Computed values

1. Gd₃Ag₄Ge (gadolinium silver germanide) (space group #140): PBE+U net moment 2.77 μB per atom
2. Ba₂ZrTiO₆ (barium zirconium titanium oxide) (space group #225): DFT (r2SCAN) volume 13.7 Å³ per atom